{"formula": "monoclinic Ru1 Sc2 Si2", "sg": "C2/m", "xc": "anisotropic Eliashberg theory in r2SCAN", "superconducting temperature by anisotropic Eliashberg theory in r2SCAN, with any correction for spin-orbit coupling [K]": 0.7}
{"formula": "tetragonal Al5 Co1", "sg": "I4/mcm", "xc": "anisotropic Eliashberg theory in r2SCAN", "superconducting temperature by anisotropic Eliashberg theory in r2SCAN, with any correction for spin-orbit coupling [K]": 0.0}
{"formula": "rock-salt ScSe", "sg": "Fm-3m", "xc": "anisotropic Eliashberg theory in r2SCAN", "superconducting temperature by anisotropic Eliashberg theory in r2SCAN, with any correction for spin-orbit coupling [K]": 10.8}
{"formula": "rhombohedral N4 Sc4 Zr1", "sg": "R-3m", "case": "spin-orbit: if heavy", "xc": "anisotropic Eliashberg theory in r2SCAN", "superconducting temperature by anisotropic Eliashberg theory in r2SCAN, with any correction for spin-orbit coupling [K]": 1.3}
{"formula": "cubic Al3 Rh1 Sc4", "sg": "Im-3m", "case": "spin-orbit: if heavy", "xc": "anisotropic Eliashberg theory in r2SCAN", "superconducting temperature by anisotropic Eliashberg theory in r2SCAN, with any correction for spin-orbit coupling [K]": 0.0}
{"formula": "ScZr2N3", "sg": "Immm", "case": "spin-orbit: if heavy", "xc": "anisotropic Eliashberg theory in r2SCAN", "superconducting temperature by anisotropic Eliashberg theory in r2SCAN, with any correction for spin-orbit coupling [K]": 3.9}
{"formula": "rhombohedral As2 Ca1 Ti1", "sg": "R-3m", "xc": "anisotropic Eliashberg theory in r2SCAN", "superconducting temperature by anisotropic Eliashberg theory in r2SCAN, with any correction for spin-orbit coupling [K]": 0.0}
{"formula": "tetragonal In1 S4 Y8", "sg": "I4/m", "xc": "anisotropic Eliashberg theory in r2SCAN", "superconducting temperature by anisotropic Eliashberg theory in r2SCAN, with any correction for spin-orbit coupling [K]": 0.0}
{"formula": "BaNi2P2", "sg": "I4/mmm", "xc": "anisotropic Eliashberg theory in r2SCAN", "superconducting temperature by anisotropic Eliashberg theory in r2SCAN, with any correction for spin-orbit coupling [K]": 3.7}
{"formula": "rhombohedral O1 Y1", "sg": "R-3m", "xc": "anisotropic Eliashberg theory in r2SCAN", "superconducting temperature by anisotropic Eliashberg theory in r2SCAN, with any correction for spin-orbit coupling [K]": 0.0}
{"formula": "orthorhombic Ga2 O2 Sc5", "sg": "Imma", "xc": "anisotropic Eliashberg theory in r2SCAN", "superconducting temperature by anisotropic Eliashberg theory in r2SCAN, with any correction for spin-orbit coupling [K]": 0.3}
{"formula": "triclinic Ca4 In1 Rh1", "sg": "P-1", "case": "spin-orbit: if heavy", "xc": "anisotropic Eliashberg theory in r2SCAN", "superconducting temperature by anisotropic Eliashberg theory in r2SCAN, with any correction for spin-orbit coupling [K]": 0.0}
{"formula": "monoclinic C6 Nb1 Zr5", "sg": "C2/m", "xc": "anisotropic Eliashberg theory in r2SCAN", "superconducting temperature by anisotropic Eliashberg theory in r2SCAN, with any correction for spin-orbit coupling [K]": 0.3}
{"formula": "trigonal Ho3 N2 Se1", "sg": "P-3m1", "case": "spin-orbit: if heavy", "xc": "anisotropic Eliashberg theory in r2SCAN", "superconducting temperature by anisotropic Eliashberg theory in r2SCAN, with any correction for spin-orbit coupling [K]": 0.0}
{"formula": "cubic Al1 Se3 Y4", "sg": "Pm-3m", "xc": "anisotropic Eliashberg theory in r2SCAN", "superconducting temperature by anisotropic Eliashberg theory in r2SCAN, with any correction for spin-orbit coupling [K]": 0.0}
{"formula": "orthorhombic Ga1 Na1 Zn1", "sg": "Imm2", "xc": "anisotropic Eliashberg theory in r2SCAN", "superconducting temperature by anisotropic Eliashberg theory in r2SCAN, with any correction for spin-orbit coupling [K]": 0.1}
{"formula": "orthorhombic B1 Sc4 Se3", "sg": "Cmmm", "xc": "anisotropic Eliashberg theory in r2SCAN", "superconducting temperature by anisotropic Eliashberg theory in r2SCAN, with any correction for spin-orbit coupling [K]": 0.0}
{"formula": "anti-CdI2-type Ti2O", "sg": "P-3m1", "xc": "anisotropic Eliashberg theory in r2SCAN", "superconducting temperature by anisotropic Eliashberg theory in r2SCAN, with any correction for spin-orbit coupling [K]": 0.0}
{"formula": "orthorhombic Cu1 Si3 Sr2", "sg": "Fmmm", "xc": "anisotropic Eliashberg theory in r2SCAN", "superconducting temperature by anisotropic Eliashberg theory in r2SCAN, with any correction for spin-orbit coupling [K]": 0.0}
{"formula": "rhombohedral C2 N3 Ti8", "sg": "R-3m", "case": "spin-orbit: if heavy", "xc": "anisotropic Eliashberg theory in r2SCAN", "superconducting temperature by anisotropic Eliashberg theory in r2SCAN, with any correction for spin-orbit coupling [K]": 0.1}
{"formula": "cubic Ca3 Cu4 Zn4", "sg": "I-43m", "xc": "anisotropic Eliashberg theory in r2SCAN", "superconducting temperature by anisotropic Eliashberg theory in r2SCAN, with any correction for spin-orbit coupling [K]": 0.0}
{"formula": "Ti2GaN", "sg": "P63/mmc", "xc": "anisotropic Eliashberg theory in r2SCAN", "superconducting temperature by anisotropic Eliashberg theory in r2SCAN, with any correction for spin-orbit coupling [K]": 0.0}
{"formula": "alpha2-Ti3Al", "xc": "anisotropic Eliashberg theory in r2SCAN", "superconducting temperature by anisotropic Eliashberg theory in r2SCAN, with any correction for spin-orbit coupling [K]": 0.0}
{"formula": "Zr2InN", "sg": "P63/mmc", "xc": "anisotropic Eliashberg theory in r2SCAN", "superconducting temperature by anisotropic Eliashberg theory in r2SCAN, with any correction for spin-orbit coupling [K]": 0.5}